Calculated properties

## a free-standing (101) film of 5 cation layers cut from tetragonal (P42/nmc) HfO2, indexed on a 3.6 × 3.6 × 5.2 Å cell, with 4 HF taken up on each face per 45 Å² cell
r2SCAN+rVV10 results
remark: not checked against measurements; it may have no barrier to the lower form; sensitive to the arrangement of H; only metastable
mean bond length of F bound to 1 cation (at the face with the higher vacuum level): 2.00 Å
mean Bader charge of F bound to 1 cation (at the face with the higher vacuum level): -0.74 e
mean bond length of F bound to 2 cations (at the face with the higher vacuum level): 2.13 Å
mean Bader charge of F bound to 2 cations (at the face with the higher vacuum level): -0.77 e
mean bond length of F bound to 3 cations (at the face with the higher vacuum level): 2.31 Å
mean Bader charge of F bound to 3 cations (at the face with the higher vacuum level): -0.78 e

## vacuum-separated ZrO2 (-111) slab containing 8 cation layers and constructed from the monoclinic structure (space group P21/c), 4 × (O → 2 F) per face per cell, cell area 44 Å²
r2SCAN+rVV10 results
remark: not checked against measurements
mean bond length of F bound to 1 cation (at the surface): 1.89 Å
mean Bader charge of F bound to 1 cation (at the surface): -0.65 e
mean bond length of F bound to 2 cations (at the surface): 2.15 Å
mean Bader charge of F bound to 2 cations (at the surface): -0.74 e
mean bond length of F bound to 3 cations (at the surface): 2.28 Å
mean Bader charge of F bound to 3 cations (at the surface): -0.78 e